{"formula": "BaCaW2S8", "sg": "I-4", "xc": "DFT-HSE06", "remark": "doubtful: it includes the strain energy of another functional's geometry", "energy of mixing from BaWS4 and CaWS4 in the I41/a structure [meV/atom]": 13.21}